| formula | space group | case | method | remark | result |
|---|---|---|---|---|---|
| clean gold (111) surface | - | ordered monolayer of the carboxylic acid C19H38O2 (R-COOH → RCOO* + ½ H2, R = octadecyl), 4.58 molecules per nm², 1 per cell | rev-vdW-DF2 | not checked against measurements; without the herringbone reconstruction | reaction energy per molecule relative to the uncoated surface and gas-phase molecules (negative = favorable) -1.20 eV; area-normalised energy of reaction between the uncoated substrate and the vapour (negative when exothermic) -5.5 eV/nm²; bare-substrate work function 5.44 eV |
| monoclinic gallium oxide | - | Ca incorporated on the Ga sublattice (Ca_Ga), octahedral Ga site, charge -1, no free-carrier scattering, 1e20 defects/cm³ | r2SCAN + T-matrix and Boltzmann transport | this method missed its lab check on dopants that give free carriers; the defect's scattering is probably a little low | mean phonon scattering rate at 1.5 THz due solely to defect-induced IFC changes 1.5 ns⁻¹; mean phonon scattering rate at 2 THz due solely to defect-induced IFC changes 6.7 ns⁻¹; mean phonon scattering rate at 3 THz due solely to defect-induced IFC changes 67 ns⁻¹; mean phonon scattering rate at 4 THz due solely to defect-induced IFC changes 59 ns⁻¹; mean phonon scattering rate at 6 THz due solely to defect-induced IFC changes 48 ns⁻¹ |
| asymmetric 35.4° grain boundary (1 -4 1)/(-11 -4 5) (Σ27) in bcc W | - | - | r2SCAN + Landauer transport | this method missed its lab check; a form of nearly equal energy has another resistance | area-normalized resistance 1.45 fΩ m²; ⟨R⟩ for electrons impinging from the (1 -4 1) grain 56.0 %; ⟨R⟩ for electrons impinging from the (-11 -4 5) grain 54.9 %; Landauer conductance divided by cross-sectional area 0.3816 ×10¹⁵ S/m² |
| pristine Mo(110) | - | reaction [C4H10O3P]* + Mo(CO)6 → [C4H10O3P]Mo(CO)5* + CO at a full inhibitor layer of butylphosphonic acid (bound by BuPO3H2 → PC4H10O3* + ½ H2; 5.9 per nm²), 1.54 nm² cell | rev-vdW-DF2//r2SCAN+rVV10 | not checked against measurements; from a constrained structure, not a true saddle; its electronic state is in doubt | ΔE‡ (from the adsorbed state) 6.33 eV |
| MoP | P-6m2 | free-standing 0.95 nm diameter [2-1-10] nanowire, 16 atoms per repeat, as Mo8P8 | RPBE on rescaled r2SCAN geometries | not checked against measurements | per-atom excess energy E_exc vs. bulk (0 K) 0.827 eV per atom; surface excess energy based on nominal area at 0 K 2.16 J/m2 |
| gas-phase dissociation RhCp(CO)(SMe2)⁺ → RhCp(CO) + Me2S⁺ | - | - | ωB97M-V//ωB97X-D3(BJ) | not checked against measurements; a ground state's spin is unsure | dissociation energy at 0 K 3.92 eV |
| unpassivated, adsorbate-free Si(001) surface, 2×1 | - | reaction NH3(g) → NH2* + H* (dissociative adsorption; NH2 goes to the Si atom and H to the Ge atom) at neighbouring atoms of two dimers in one row (bare Si and bare Ge), 2.36 nm² cell | transition-state theory on HSE06-D3(BJ)//r2SCAN+rVV10 | r2SCAN+rVV10 missed its lab check on barriers; a state with two lone dangling bonds may have a lower, spin-polarized form | log10 of the gas-surface reaction rate in s⁻¹ per free site at a reactant gas pressure of 1 Torr and 600 °C 4.3; log10 of the gas-surface reaction rate in s⁻¹ per free site at a reactant gas pressure of 1 Torr and 800 °C 3.9; log10 of the gas-surface reaction rate in s⁻¹ per free site at a reactant gas pressure of 1 Torr and 1000 °C 3.7 |
| a-Al2O3 (7.2 OH/nm²) | - | reaction [C5H7O2]* + Mo(cht)(CO)3 → [C5H7O2]Mo(cht)(CO)2* + CO (Mo(cht)(CO)3 = tricarbonyl(cycloheptatriene)molybdenum) at a full inhibitor layer of acetylacetone (enol) (bound by Hacac + OH* → C5H7O2* + H2O; 3.6 per nm²), 1.11 nm² cell, gas at 10 Pa | transition-state theory on optB88-vdW//r2SCAN+rVV10 | not checked against measurements; one patch of a glass that a learned potential made; the separated products may be too high; the slab has a lower form; with estimated vibrations | Arrhenius activation energy for desorption of the gaseous product at 250 °C 0.50 eV; 250 °C desorption rate constant of the gaseous product, as log10(k/s⁻¹) 9.5 |